First-principles data

orthorhombic LaPdPt2Ga2 [Cmmm] | DFT (r2SCAN) | 5d orbital population per Pt atom (occupied states): 8.9 | E_F-referenced center of mass of the occupied Pt 5d partial DOS: -3.90 eV | 4s orbital population per Ga atom (occupied states): 1.1 | E_F-referenced center of mass of the occupied Ga 4s partial DOS: -7.42 eV | 4p orbital population per Ga atom (occupied states): 2.2 | E_F-referenced center of mass of the occupied Ga 4p partial DOS: -3.90 eV